First-principles data

Q: What does r2SCAN+D3(BJ)-ATM give for Sr2ZnO2Cl2 (C2/m)?
A: The hole mass (harmonic mean over directions) is 2.339 m_e.

Q: What does optB88-vdW give for CsBaBr3 (R-3c, #167) (remark: doubtful)?
A: The hole mass (harmonic mean over directions) is 1.443 m_e.

Q: What does PBEsol give for ordered BaAs2.25P0.75 (P1, #1)?
A: The hole mass (harmonic mean over directions) is 0.814 m_e, the shear modulus (Hill average) is 19.34 GPa, the Young's modulus (Hill average) is 49.57 GPa, the highest zone-centre vibration of the computed cell is 433.7 cm⁻¹, the energy of mixing from BaP3 and BaAs3 in the P21/c structure is 1.927 meV/atom and the Poisson's ratio (Hill average) is 0.281.

Task: estimate the PBEsol result for RbTaSICl3 (P1, #1) (remark: doubtful).
Answer: hole mass (harmonic mean over directions) 3.348 m_e

Task: estimate the r2SCAN result for YTaN2O (Ima2, #46).
Answer: hole mass (harmonic mean over directions) 1.507 m_e, shear modulus (Hill average) 104.0 GPa, Young's modulus (Hill average) 269.5 GPa, Poisson's ratio (Hill average) 0.295 and longitudinal speed of sound in a polycrystal 6.521 km/s

Q: What does AM05 give for KBaBi (F-43m, #216) (remark: doubtful)?
A: The hole mass (harmonic mean over directions) is 1.044 m_e.

Task: estimate the r2SCAN+D3(BJ)-ATM result for BaHfP2O8 (P-3m1) (remark: doubtful).
Answer: hole mass (harmonic mean over directions) 2.025 m_e

Q: What does PBEsol give for HfGeO4 (Cmmm, #65)?
A: The hole mass (harmonic mean over directions) is 1.648 m_e, the shear modulus (Hill average) is 115.8 GPa, the Young's modulus (Hill average) is 297.1 GPa, the Poisson's ratio (Hill average) is 0.283 and the longitudinal speed of sound in a polycrystal is 6.922 km/s.

Task: estimate the r2SCAN+rVV10 result for ordered SnSi0.25Ge0.75Se3 (P1, #1).
Answer: hole mass (harmonic mean over directions) 0.820 m_e, highest zone-centre vibration of the computed cell 440.4 cm⁻¹ and energy of mixing from SnGeSe3 and SnSiSe3 in the P21/c structure 0.527 meV/atom

Task: estimate the r2SCAN result for PbPO2Br (I4mm, #107).
Answer: hole mass (harmonic mean over directions) 0.826 m_e

Task: estimate the PBEsol result for ordered SrTe0.2S0.6Se0.2 (Cm, #8).
Answer: hole mass (harmonic mean over directions) 0.479 m_e, shear modulus (Hill average) 29.85 GPa, Young's modulus (Hill average) 73.74 GPa, highest zone-centre vibration of the computed cell 221.7 cm⁻¹, energy of mixing from Sr5S4Se and Sr5Te4Se in the C2/m structure 24.91 meV/atom and Poisson's ratio (Hill average) 0.235

Task: estimate the r2SCAN+D3(BJ)-ATM result for ordered AlAs0.625Sb0.375 (R3m, #160).
Answer: hole mass (harmonic mean over directions) 0.304 m_e

Task: estimate the r2SCAN result for Na2LiO3 (Cm, #8) (remark: doubtful).
Answer: hole mass (harmonic mean over directions) 7.518 m_e

Task: estimate the optB88-vdW result for Sr2CuO2I (R-3m, #166) (remark: doubtful).
Answer: hole mass (harmonic mean over directions) 8.117 m_e

Q: What does WC give for KMg4Sb3 (R-3m, #166)?
A: The hole mass (harmonic mean over directions) is 0.247 m_e, the shear modulus (Hill average) is 19.17 GPa, the Young's modulus (Hill average) is 47.28 GPa, the elastic constant C11 is 65.80 GPa and the elastic constant C12 is 25.83 GPa.

Task: estimate the r2SCAN result for ordered Al2Sn0.5Si0.5Se (I-4, #82).
Answer: hole mass (harmonic mean over directions) 0.493 m_e, highest zone-centre vibration of the computed cell 432.5 cm⁻¹ and energy of mixing from Al2SiSe and Al2SnSe in the I-42d structure 11.78 meV/atom